Formula; Space group; Method; Remark; Result
Zn2Cd2SeTe3; #115; PBEsol; -; "elastic modulus C13 40.85 GPa; elastic modulus C33 63.09 GPa; elastic modulus C44 23.35 GPa; median ħω of optical transitions 4.265 eV; νH 0.335; longitudinal wave velocity of the polycrystalline aggregate 3.534 km s⁻¹"
Fe4Mn2SiGe; #123; r2SCAN; doubtful: it relaxed to a cell whose proportions differ from the given one's by over 8%; "elastic modulus C13 131.8 GPa; elastic modulus C33 306.2 GPa; elastic modulus C44 101.2 GPa; maximum site-projected spin moment 3.038 μB; νH 0.309; longitudinal wave velocity of the polycrystalline aggregate 5.677 km s⁻¹"
lithium copper chloride (Li2CuCl3); #139; PBEsol; -; "elastic modulus C13 34.76 GPa; elastic modulus C33 70.07 GPa; elastic modulus C44 21.14 GPa; νH 0.313; longitudinal wave velocity of the polycrystalline aggregate 4.754 km s⁻¹; aggregate shear-wave velocity VS 2.478 km s⁻¹"
CaBaSbH; #186; PBEsol; -; "elastic modulus C13 21.91 GPa; elastic modulus C33 30.16 GPa; elastic modulus C44 19.07 GPa; νH 0.291; longitudinal wave velocity of the polycrystalline aggregate 3.402 km s⁻¹; aggregate shear-wave velocity VS 1.847 km s⁻¹"
Rb2LiAuH6; I4/mmm; PBEsol; -; "elastic modulus C13 10.17 GPa; elastic modulus C33 25.10 GPa; elastic modulus C44 13.48 GPa; νH 0.201; longitudinal wave velocity of the polycrystalline aggregate 2.768 km s⁻¹; aggregate shear-wave velocity VS 1.693 km s⁻¹"
potassium antimony hexafluoride; #148; HSE06; -; "elastic modulus C13 6.08 GPa; elastic modulus C33 19.56 GPa; elastic modulus C44 6.15 GPa; νH 0.323; longitudinal wave velocity of the polycrystalline aggregate 2.280 km s⁻¹; aggregate shear-wave velocity VS 1.167 km s⁻¹"
K4CdAs2; R-3m; BLYP+D3(BJ); -; "elastic modulus C13 9.76 GPa; elastic modulus C33 43.30 GPa; elastic modulus C44 4.86 GPa; νH 0.311; longitudinal wave velocity of the polycrystalline aggregate 3.308 km s⁻¹; aggregate shear-wave velocity VS 1.734 km s⁻¹"
cesium niobium sulfide (CsNbS2); #187; r2SCAN; -; "elastic modulus C13 26.75 GPa; elastic modulus C33 176.2 GPa; elastic modulus C44 37.15 GPa; νH 0.242; longitudinal wave velocity of the polycrystalline aggregate 5.021 km s⁻¹; aggregate shear-wave velocity VS 2.930 km s⁻¹"